According to r2SCAN, a substrate-free layer, 2.85 nm thick, parallel to the (001) plane of PTa (space group I4₁md, No. 109) (Ta-terminated upper face, dissimilar lower face, 20 atomic layers) (remark: this method missed its lab check on elements' work functions; magnetic here, unlike the bulk, perhaps spuriously) has a work function (mean of the top and bottom faces) of 4.76 eV.
According to PBEsol, a substrate-free layer, 4 nm thick, parallel to the (111) plane of Co (space group Fm3̄m, No. 225) (20-atomic-layer-thick film) (remark: this method missed its lab check on elements' work functions) has a work function of 5.18 eV.